First-principles data

Compound & Space group & System & Method & Remark & Result \\
\hline
H-covered Si(001)-2×1, strained by −1.5% in its plane & - & reaction H* + H* → H2(g) (recombinative desorption; both atoms leave one Si atom) with both atoms from the first of two neighbouring top atoms that aren't dimerised (SiH-H and SiH-H), 2.29 nm² cell & HSE06-D3(BJ)//r²SCAN+rVV10 & not checked against measurements; includes a rearrangement after desorption & desorption energy of the gas-phase product -0.13 eV \\
β-gallium sesquioxide & C2/m & Ge–Mg defect pair (GeGa–MgGa), charge 0, on the Ga site with 4 O at 1.84 to 1.87 Å and the Ga site with 6 O at 1.94 to 2.07 Å, atom: Mg with 6 O at 1.98 to 2.12 Å, part of the defect & PBEsol ΔSCF on r²SCAN geometries & such values missed their lab check, which had only other elements; the frozen core may make Mg's shifts 10 to 20% too large & Mg 2p core-level binding energy shift relative to substitutional Mg on the Ga site in charge state -1 0.43 eV \\